Formula; Space group; Case; Theory; Remark; Result; lab value
α-cristobalite SiO2(101) terminated by 4.9 non-geminal single silanol groups per nm²; -; "reaction O-Ru(C5H5)(CO)2* + H2O → O-Ru(OH)(CO)2* + CpH (co-reactant's ligand exchange; following O-H* + RuCpEt(CO)2 → O-Ru(C5H5)(CO)2* + C2H6; the grafted Ru is bonded to one O of the surface), lateral cell area of 1.63 nm²"; transition-state theory on rev-vdW-DF2//r2SCAN+rVV10; "r2SCAN+rVV10 missed its lab check on barriers; the products lie above the transition state"; "log₁₀ of the first-order rate constant for reaction from the adsorbed state, in s⁻¹, at 300 °C 0.1; log₁₀ of the first-order rate constant for reaction from the adsorbed state, in s⁻¹, at 400 °C 2.1"; -
nickel disilicide; -; B step edge (close-packed, triangular microfacet) on the (111) face, fluorite structure, unreconstructed, terrace ending in a whole Si-Ni-Si layer, one layer high, from the vicinal (221) surface with terraces 11.0 Å wide, third lowest-energy edge termination in PBEsol at midway chemical potentials, whose least coordinated atom is Si with 4 neighbours, with 1 more Si atom per period than the crystal and its terraces would have; r2SCAN+rVV10 on rescaled PBEsol geometries; such dipoles came out smaller than the few measured ones; step dipole moment per repeat unit (positive when it reduces the work function) -0.364 D; -
gas-phase dissociative ionization e⁻ + Sn(OH)(acac) → Sn(acac)⁺ + OH + 2 e⁻; -; acac: acetylacetonato; r2SCAN-D4//ωB97X-D3(BJ); not checked against measurements; thermochemical onset at 0 K 9.67 eV; -
reaction cyclo[C(CH3)CH2CH2CHCH]* → MeCpH* + H* on Si-terminated PtSi(011) (axes b < a < c); -; MeCpH: 1-methylcyclopentadiene; rev-vdW-DF2; -; "transition-state C–H bond length for the bond being broken 1.68 Å; magnitude of the imaginary vibrational wavenumber at the saddle point, slab kept rigid 599 1/cm; net atomic Bader charges summed over the adsorbate in the transition state -0.83 e; zero-point energy correction to the forward activation energy -0.17 eV"; -
gaseous tetrakis(diethylamido)hafnium (Hf(NEt2)4); -; Hf atom (bonded to 4 N), isolated molecule; RPBE ΔSCF on r2SCAN+rVV10 geometries; "its lab check passed, but lacked some of these elements; less sure for a transition metal in a compound"; XPS chemical shift of Hf 4f7/2 vs. Hf bonded to 4 Cl in HfCl4(g) -4.07 eV; -
gaseous tetrachlorooxotungsten (WOCl4); -; W atom (bonded to O and 4 Cl), free gas-phase molecule; r2SCAN ΔSCF on r2SCAN+rVV10 geometries; "its lab check passed, but lacked some of these elements; its calibration, in a metal, may not carry over; functionals disagree widely; less sure for a transition metal in a compound"; W 4f7/2 BE (vs. E_vac, one-point calibration to experiment) 42.89 eV; -
atomic oxygen on Ni-terminated delta-Ni2Si(100) (axes b < a < c); -; lateral cell area: 1.05 nm²; rev-vdW-DF2; the surface itself rearranges; "work function at an adsorbate density of 7.6 nm⁻² 6.02 eV; average QTAIM (Bader) charge per adsorbate at 7.6 nm⁻² -1.31 e; work function at an adsorbate density of 9.6 nm⁻² 6.27 eV; average QTAIM (Bader) charge per adsorbate at 9.6 nm⁻² -1.35 e"; -
amorphous 1:1:4 indium-gallium-zinc oxide; -; "In atom (with a share of the trapped electrons; neighbours O at 2.08, 2.11 and 2.12 Å; nearest metal In at 2.76 Å; 3.77 Å from the defect) at interstitial H (charge -1; as a hydroxyl; nearest metals Zn at 2.4 Å, Zn at 2.4 Å, Ga at 3.1 Å, In at 3.4 Å and Ga at 3.4 Å)"; HSE06 on r2SCAN geometries; "such values missed their lab check, which had only other elements; a learned potential made the glass; metals trap two of the electrons, and in HSE06 such forms are almost never as stable as charge +1"; "quadrupole coupling constant C_Q of ¹¹⁵In -215 MHz; η (EFG) 0.70"; -
β-carborundum; -; Te-for-C substitution, charge state +1, 1 unpaired electron, free-carrier scattering neglected, defect concentration 1 × 10²⁰ cm⁻³; HSE06 (partly with r2SCAN force constants) + T-matrix and Boltzmann transport; "the same calculation in r2SCAN missed its lab check on dopants that give free carriers; the defect's scattering is probably a little low; leaves out scattering by the defect's spin or reorientation; may not be converged in the phonon mesh"; lattice thermal conductivity at 300 K with defect scattering from force-constant changes only 320 W/(m K); -
CuAu-type In0.5Ga0.5As; -; interstitial P diffusion, an ordered alloy, path: the lowest for long-range travel within one plane, charge +1; HSE06; not checked against measurements; activation energy for migration 0.85 eV; -
formation of Hhfac* and OH* from hfac* and H2O* on Ir(111); -; Hhfac: hexafluoroacetylacetone (enol), hfac: hexafluoroacetylacetonate; harmonic transition-state theory on r2SCAN+rVV10//rev-vdW-DF2; "the same calculation in rev-vdW-DF2 missed its lab check on barriers; a lower minimum lies just before the saddle"; "log10 of the forward reaction rate per site in s⁻¹ at unit coverages and 200 °C 9.1; log10 of the forward reaction rate per site in s⁻¹ at unit coverages and 300 °C 9.6; log10 of the forward reaction rate per site in s⁻¹ at unit coverages and 400 °C 9.9"; -
zinc monoxide; -; In-for-Zn substitution; HSE06 + a hydrogenic model with r2SCAN's band mass; "the host's gap may be too narrow; this method missed its lab check"; "trap level Et − Ev (+/0) 2.51 eV; donor ionization energy (+/0) 0.03 eV"; ZnO (P63mc): defect level below the conduction band = 63.2 meV (for In, donor, In on Zn site, photoluminescence), defect level below the conduction band = 0.063 eV (for In, donor, dilute limit)
gas-phase dissociative ionization e⁻ + RuMeF3 → RuMeF2 + F⁺ + 2 e⁻; -; -; PBE0-D3(BJ)//ωB97X-D3(BJ); "not checked against measurements; a ground state's spin is unsure"; thermochemical onset at 0 K 20.63 eV; -
amorphous InGaZnO4 (cooled at 270 K/ps); -; "In atom (bonded to 6 O; 3.34 Å from the defect) at an O vacancy (charge 0; the missing O was bonded to 1 In and 2 Ga; nearest metals Ga at 1.4 Å, Ga at 1.5 Å, In at 2.3 Å, In at 3.3 Å and In at 3.7 Å)"; r2SCAN; "such values missed their lab check, which had only other elements; a learned potential made the glass; includes a lasting rearrangement of the glass"; "quadrupole coupling constant C_Q of ¹¹⁵In 212 MHz; η (EFG) 0.05"; -
[In(H2O)6]^3+ + C2H2N3^- <=> [In(C2H3N3)(OH)(H2O)4]^2+ + H2O (aqueous); -; ligand, in any protonation state: 1,2,4-triazole; PBE0-D3(BJ)/SMD//B3LYP-D4 with 12 explicit outer waters; "the same calculation in ωB97M-V/SMD missed its lab check; the method's mean absolute error on like measurements is 2.2 log units"; base-10 logarithm of the binding constant K at 25 °C 7.4; -
Mo(cyclo[CCHCHCHCHCH]) adsorbed on Si-terminated hexagonal MoSi2(10-11); -; -; RPBE//rev-vdW-DF2; the same calculation in rev-vdW-DF2 missed its lab check; formation energy, ΔE_form, using solid Mo, CH4 gas and H2 gas as references 7.30 eV; -
V4Al23; P6_3/mmc, hexagonal; -; RPBE//rev-vdW-DF2; -; formation enthalpy -0.17 eV per atom; -
SiO(a) → O(a) + Si(a) on the NbSi2(10-12) surface terminated by Si; -; -; rev-vdW-DF2; "this method missed its lab check; the surface itself rearranges"; "ETS − EIS, with the adsorbed reactant as initial state 0.35 eV; transition-state energy referenced to the vapor-phase reactant -2.40 eV"; -
pristine GaN(10-10); -; "C atom (in C5H7O2; bonded to O and 2 C; one of 2 alike) of reacted acetylacetone (enol) (split into C5H7O2 (on Ga) and H (on N)), adsorption density 1.01 nm⁻²"; r2SCAN ΔSCF on r2SCAN+rVV10 geometries; "its lab check passed, but had no case like this; other products may be lower; less sure, as electrons probably drifted into a level that the hole pulls down"; C 1s XPS binding energy referred to the vacuum level of the surface before adsorption and calibrated to a single measured peak 291.91 eV; -
Pca2₁ ZrO2 with Al on 12.5% and Nb on 12.5% of the cation sites; -; cell and ions relaxed to zero stress, single Zr24Al4Nb4O64 SQS cell, single-domain state, 1 along the long axis, 3 along P measured from the fluorite phase; LDA; not checked against measurements; "elastic stiffness coefficient c11 (Voigt notation) 297 GPa; elastic stiffness coefficient c22 (Voigt notation) 358 GPa; elastic stiffness coefficient c33 (Voigt notation) 352 GPa; elastic stiffness coefficient c23 (Voigt notation) 121 GPa; elastic stiffness coefficient c13 (Voigt notation) 77 GPa; elastic stiffness coefficient c12 (Voigt notation) 113 GPa"; -
layered hexagonal GaN alloyed with Zn and Ta (8.33% and 4.17% of the cation sublattice, respectively), flat layers imposed; -; stress-free, Ga42Zn4Ta2N48 SQS supercell, one configuration; PBEsol; not checked against measurements; "a lattice parameter 3.320 Å; unit-cell parameter c 4.744 Å"; -
free-standing ZrO2 slab (parent phase: polar orthorhombic Pca21, orientation: (010), cation layers: 6); -; polar axis [001], H2O-covered surfaces (1 H2O/27 Å² each); PBEsol on r2SCAN+rVV10 geometries; the same calculation in r2SCAN+rVV10 missed its lab check; "surface energy per unit area (mean of both faces, relative to the crystal and free H2O at 0 K) 0.68 J/m²; reaction energy per H2O taken up by the bare film (negative if exothermic) -1.731 eV"; -
gas-phase reaction IrF3 + H2 → IrHF2 + HF; -; -; r2SCAN-D4//PBE0-D3(BJ); not checked against measurements; ΔH(298 K) of reaction -92.6 kJ mol⁻¹; -
the aqueous oxidation of the Si-Si bond of SiH2(OH)-SiH2PH2 (a cluster model of phosphorus-doped silicon) by HO2⁻; -; 3 further explicit waters, etchant at 1 mol/L, multistep oxidation; PBE0-D3(BJ)/SMD//B3LYP-D4; this method missed its lab check; "G_rel of the reactant complex (RC) at 25 °C, with the infinitely separated reactants set to zero -17.5 kJ mol⁻¹; Gibbs free energy of the first transition state (Si-O bond formation) relative to the separated reactants at 25 °C 23.1 kJ mol⁻¹; ΔG(INT) vs. separated reactants (adduct, 25 °C) 0.7 kJ mol⁻¹; relative Gibbs energy of TS2 at 25 °C (forming Si-O, breaking Si-Si and O-O, transferring H, separated reactants = 0) 6.3 kJ mol⁻¹; ΔG of the product complex vs. separated reactants (25 °C) -519.2 kJ mol⁻¹"; -